Calculations on Ba2LuPdO6 (space group Fm-3m) with MACE-MPA-0 (machine-learned potential) yield a formation enthalpy of -2.3 eV atom⁻¹. Calculations on CSbO3 (space group No. 166) with r2SCAN+D3(BJ)-ATM yield a m_e* of 0.39 m0.